Simulation summary

a-InGaZnO (In:Ga:Zn = 2:1:1), In atom (neighbours O at 2.11, 2.17, 2.17, 2.18 and 2.21 Å; nearest metal Ga at 3.11 Å; 2.64 Å from the defect) at an O vacancy with one H 3.4 Å away (charge 0; as H on metal; the missing O was bonded to 3 In and 1 Zn; the metals nearest to the vacant site are Ga at 1.7 Å, In at 1.8 Å, In at 2.3 Å, Zn at 2.9 Å and In at 3.6 Å) by r²SCAN (remark: not checked against measurements; a learned potential made the glass; this method's Ga and In couplings were 30 to 70% too small in two measured radicals; the isotropic part lacks core polarization; this form is never the stable one in HSE06) => isotropic ¹¹⁵In HFCC 135 MHz, principal hyperfine parameter A_ii of ¹¹⁵In (smallest in magnitude) 131 MHz, ¹¹⁵In HFCC (intermediate-magnitude principal component) 131 MHz, principal ¹¹⁵In hyperfine coupling constant of greatest magnitude 143 MHz
a-InGaZnO (In:Ga:Zn = 3:2:1), In atom (neighbours O at 2.12, 2.13, 2.15, 2.19, 2.36 and 2.53 Å; nearest metal In at 3.02 Å; 4.49 Å from the defect) at an O vacancy with one H 3.1 Å away (charge 0; as H on metal; the missing O was bonded to 2 In and 2 Ga; the metals nearest to the vacant site are Zn at 2.2 Å, In at 2.2 Å, In at 2.3 Å, In at 2.5 Å and Ga at 3.6 Å) by r²SCAN (remark: not checked against measurements; a learned potential made the glass; it may ionize in a larger cell; this method's Ga and In couplings were 30 to 70% too small in two measured radicals; the isotropic part lacks core polarization; this form is never the stable one in HSE06) => isotropic ¹¹⁵In HFCC 186 MHz, principal hyperfine parameter A_ii of ¹¹⁵In (smallest in magnitude) 184 MHz, ¹¹⁵In HFCC (intermediate-magnitude principal component) 184 MHz, principal ¹¹⁵In hyperfine coupling constant of greatest magnitude 188 MHz
amorphous In-Ga-Zn oxide (In:Ga:Zn = 5:1:6), In atom (neighbours O at 2.09 and 2.14 Å; H at 2.02 Å; nearest metal Zn at 3.24 Å; 1.59 Å from the defect) with the most spin in its sphere at an O vacancy holding one H (charge 0; as H on metal; the missing O was bonded to 2 In and 2 Zn; nearest metals In at 1.6 Å, In at 2.1 Å, Zn at 2.3 Å, Zn at 3.1 Å and Zn at 3.5 Å) by LAK on r²SCAN geometries (remark: not checked against measurements; a learned potential made the glass; it may ionize in a larger cell; the isotropic part lacks core polarization; this form is never the stable one in HSE06) => isotropic ¹¹⁵In HFCC 7740 MHz, principal hyperfine parameter A_ii of ¹¹⁵In (smallest in magnitude) 7640 MHz, ¹¹⁵In HFCC (intermediate-magnitude principal component) 7644 MHz, principal ¹¹⁵In hyperfine coupling constant of greatest magnitude 7936 MHz
a-InGaZnO (In:Ga:Zn = 1:1:2), In atom (neighbours O at 2.11, 2.12, 2.16 and 2.21 Å; H at 1.92 Å; nearest metal Zn at 2.99 Å; 1.92 Å from the defect) at an O vacancy holding one H (charge 0; as H on metal; the missing O was bonded to 1 In, 1 Ga and 1 Zn; nearest metals In at 2.0 Å, Zn at 2.2 Å, Ga at 2.4 Å, Zn at 3.1 Å and Zn at 3.2 Å) by LAK on r²SCAN geometries (remark: not checked against measurements; a learned potential made the glass; it may ionize in a larger cell; the isotropic part lacks core polarization; this form is never the stable one in HSE06) => isotropic ¹¹⁵In HFCC 1583 MHz, principal hyperfine parameter A_ii of ¹¹⁵In (smallest in magnitude) 1549 MHz, ¹¹⁵In HFCC (intermediate-magnitude principal component) 1550 MHz, principal ¹¹⁵In hyperfine coupling constant of greatest magnitude 1651 MHz
low-density amorphous InGaZnO4 (5.24 g/cm³), In atom (neighbours O at 2.08, 2.11, 2.14, 2.20 and 2.32 Å; nearest metal Zn at 2.76 Å; 3.59 Å from the defect) at an O vacancy with one H 3.9 Å away (charge 0; as H on metal; the missing O was bonded to 1 In, 2 Ga and 1 Zn; the metals nearest to the vacant site are In at 2.0 Å, Zn at 2.3 Å, Zn at 2.4 Å, In at 2.6 Å and Zn at 3.5 Å) by r²SCAN (remark: not checked against measurements; a learned potential made the glass; it may ionize in a larger cell; this method's Ga and In couplings were 30 to 70% too small in two measured radicals; the isotropic part lacks core polarization; this form is never the stable one in HSE06) => isotropic ¹¹⁵In HFCC 315 MHz, principal hyperfine parameter A_ii of ¹¹⁵In (smallest in magnitude) 314 MHz, ¹¹⁵In HFCC (intermediate-magnitude principal component) 314 MHz, principal ¹¹⁵In hyperfine coupling constant of greatest magnitude 317 MHz
a-InGaZnO (In:Ga:Zn = 4:1:1), In atom (neighbours O at 2.10, 2.11, 2.15 and 2.19 Å; nearest metal In at 3.26 Å; 2.07 Å from the defect) with the most spin in its sphere at an O vacancy with one H 2.9 Å away (charge 0; as H on metal; the missing O was bonded to 3 In and 1 Zn; the metals nearest to the vacant site are In at 2.1 Å, In at 2.2 Å, Zn at 2.3 Å, In at 2.3 Å and In at 3.6 Å) by r²SCAN (remark: not checked against measurements; a learned potential made the glass; it may ionize in a larger cell; this method's Ga and In couplings were 30 to 70% too small in two measured radicals; the isotropic part lacks core polarization; this form is never the stable one in HSE06) => isotropic ¹¹⁵In HFCC 2784 MHz, principal hyperfine parameter A_ii of ¹¹⁵In (smallest in magnitude) 2735 MHz, ¹¹⁵In HFCC (intermediate-magnitude principal component) 2740 MHz, principal ¹¹⁵In hyperfine coupling constant of greatest magnitude 2876 MHz
a-InGaZnO (In:Ga:Zn = 2:1:3), In atom (neighbours O at 2.20, 2.20, 2.24, 2.28 and 2.37 Å; nearest metal Zn at 2.99 Å; 2.13 Å from the defect) with the most spin in its sphere at an O vacancy with one H 2.9 Å away (charge 0; as H on metal; the missing O was bonded to 3 In; the metals nearest to the vacant site are In at 2.1 Å, In at 2.5 Å, In at 2.6 Å, Ga at 2.7 Å and Ga at 3.1 Å) by LAK on r²SCAN geometries (remark: not checked against measurements; a learned potential made the glass; the structure isn't a minimum in HSE06; it may ionize in a larger cell; the isotropic part lacks core polarization; this form is never the stable one in HSE06) => isotropic ¹¹⁵In HFCC 4769 MHz, principal hyperfine parameter A_ii of ¹¹⁵In (smallest in magnitude) 4692 MHz, ¹¹⁵In HFCC (intermediate-magnitude principal component) 4695 MHz, principal ¹¹⁵In hyperfine coupling constant of greatest magnitude 4922 MHz
a-InGaZnO (In:Ga:Zn = 1:2:1), In atom (neighbours O at 2.09, 2.12, 2.13, 2.16 and 2.34 Å; nearest metal Ga at 3.06 Å; 4.86 Å from the defect) at an O vacancy holding one H (charge 0; as H on metal; the missing O was bonded to 1 In, 1 Ga and 1 Zn; nearest metals Zn at 1.7 Å, Ga at 2.0 Å, In at 2.6 Å, Ga at 3.1 Å and Ga at 3.3 Å) by LAK on r²SCAN geometries (remark: not checked against measurements; a learned potential made the glass; it may ionize in a larger cell; the isotropic part lacks core polarization; this form is never the stable one in HSE06) => isotropic ¹¹⁵In HFCC 218 MHz, principal hyperfine parameter A_ii of ¹¹⁵In (smallest in magnitude) 217 MHz, ¹¹⁵In HFCC (intermediate-magnitude principal component) 217 MHz, principal ¹¹⁵In hyperfine coupling constant of greatest magnitude 221 MHz